Simulation summary

Within r2SCAN, the Ti-Si pair (Ti_Si–Si_N) in β-Si3N4 (charge +3, Cs symmetry, local vibrational mode: the highest of 4, mainly a stretch of N-Si) (remark: may lie within the host's longitudinal optical band) is found to have a squared amplitude of the normalised mass-weighted eigenvector on one N atom at a distance of 1.67 Å from the defect Si of 0.65 and a proportion of the vibrational mode's kinetic energy localised on the silicon of the defect of 0.12.
Within r2SCAN, the Na-B pair (Na_i–B_Si) in α-quartz SiO2 (charge 0, C1 symmetry, local vibrational mode: the highest of 3, mostly of atoms other than the defect's B, in a phonon gap) is found to have a squared amplitude of the normalised mass-weighted eigenvector on one O atom at a distance of 1.50 Å from the defect B of 0.25, a squared amplitude of the normalised mass-weighted eigenvector on one O atom at a distance of 1.51 Å from the defect B of 0.21, a kinetic energy distribution (KED) fraction for one oxygen atom in the vicinity of the defect of 0.15, a normalised kinetic energy distribution (KED) weight of the Si atom contributing more to the mode out of 2 nearby of 0.14 and a fraction of the mode's kinetic energy on a nearby Si atom (smaller contribution of 2 such atoms) of 0.12.
Within r2SCAN, C on Si's site next to N on C's site in 4H-SiC in P63mc (4H polytype, charge +1, Cs symmetry, local vibrational mode: the 2nd highest of 3) (remark: may lie within the host's longitudinal optical band) is found to have a proportion of the vibrational mode's kinetic energy localised on the carbon of the defect of 0.50, a fractional contribution to the mode kinetic energy from one C neighbor 1.54 Å from the defect's C of 0.12, a mode KE fraction on C at 1.53 Å from the defect C (maximum over 2 such atoms) of 0.10, a fraction of the mode's kinetic energy on a C atom 1.53 Å from the defect C (smaller fraction of 2 such atoms) of 0.08 and a polar angle θ of the displacement relative to c (defect C) of 22 deg.
The H-Pd pair (H_i–Pd_Si) in Si (charge 0, C1 symmetry, local vibrational mode: the highest of 2, mainly a stretch of Pd-H) was studied in r2SCAN, where its proportion of the vibrational mode's kinetic energy localised on the hydrogen of the defect equals 0.99 and its angle of the mode eigenvector to a ⟨111⟩ axis at the defect's hydrogen atom equals 18 deg.